DFT results

We ran r2SCAN+rVV10 on andalusite (Al2SiO5) and found that its modulus of rigidity (G) is 98 GPa and its elastic modulus (E) is 245 GPa. In experiments on Al2SiO5 (Pnnm), the shear modulus is 99.1 GPa (andalusite, single crystal, 298 K, isotropic average). In experiments on Al2SiO5 (sillimanite, Pnma), the Young's modulus is 236 GPa (single crystal, isotropic average).
When Ti2PTe2 (No. 166) is calculated with r2SCAN, from the Fermi surface, the mean plasma frequency is 3.32 eV.
We ran HSE06 on GaSi3C3N (No. 6) and found that its calculated bandgap is 3.6 eV.
When the (110) surface of In2TeS2 (I41md) is calculated with r2SCAN+rVV10, the surface energy is 0.5 J m-2.
When Nb2Te2Se (No. 11) is calculated with r²SCAN, the average volume per atom is 27 A^3/atom.
We ran r²SCAN on RbMoSbO6 (No. 46) and found that its lattice contribution to the thermal conductivity along a at 300 K (Boltzmann transport, r2SCAN functional) is 2.43 W m⁻¹ K⁻¹, its r2SCAN lattice thermal conductivity κ_L in the b direction at 300 K from the phonon Boltzmann equation is 1.96 W m⁻¹ K⁻¹, its κ_L along c at 300 K (r2SCAN-BTE) is 1.71 W m⁻¹ K⁻¹, its mean free path above which phonons carry half of the heat at 300 K (Boltzmann transport, r²SCAN) is 3.7 nm, its lattice contribution to the thermal conductivity at 300 K (directional average, single isotope per element, r2SCAN + BTE) is 2.04 W m⁻¹ K⁻¹ and its Γ_4ph/Γ_total of heat-carrying phonons at 300 K (r2SCAN, BTE) is 11.8 %.
When Na2CoGeO4 (No. 31) is calculated with Boltzmann equation in r2SCAN+U, the κ_C/(κ_P + κ_C) at T = 300 K (r2SCAN+U phonon BTE) is 3.19 % and the mean fractional linewidth ⟨Γ/ω⟩ at T = 300 K from the r2SCAN+U phonon Boltzmann equation is 1.68 %.
When BiPd2Te3 (No. 164) is calculated with r2SCAN+rVV10, the average volume per atom is 25 A^3/atom.
When HfTiZnN (P63mc) is calculated with r²SCAN, the modulus of rigidity (G) is 96 GPa and the elastic modulus (E) is 238 GPa.
When Hf6CoSb2 (No. 189) is calculated with the Boltzmann equation for a metal (on r2SCAN's electron-phonon coupling, with PBEsol's spin-orbit correction), the r2SCAN electron mean free path at 300 K, including any spin-orbit correction is 3.3 nm, the phonon-limited electrical resistivity at 300 K (r2SCAN, including any spin-orbit correction) is 61.21 micro-ohm cm, the r2SCAN resistivity of a square wire of width 8 nm at 300 K, including any spin-orbit correction is 28.5 micro-ohm cm, the electron Drude lifetime τ_D at T = 300 K from r2SCAN, with spin–orbit correction if any is 7.4 fs, the resistivity anisotropy ρ_max/ρ_min is 7.61 and the intrinsic (phonon-limited) resistivity along the easy transport direction at 300 K is 25.76 micro-ohm cm.
We ran r²SCAN on Y2Ni4AlSi3 (P-4m2) and found that its minimum Grüneisen parameter of zone-center modes above 50 cm⁻¹ is 1.42, its −∂ln ω/∂ln V of the highest-frequency phonon at Γ is 1.98, its frequency shift per unit pressure of the highest Gamma-point phonon is 4.92 cm⁻¹ per GPa, its highest Γ-point phonon frequency without LO–TO splitting is 360 cm^-1, its pressure derivative of the highest Raman-active phonon frequency is 4.92 cm⁻¹ per GPa and its hydrostatic bulk modulus is 145 GPa.
We ran r²SCAN on the (100) surface of MoSb14O24 (No. 1) and found that its surface energy is 0.1 J m-2.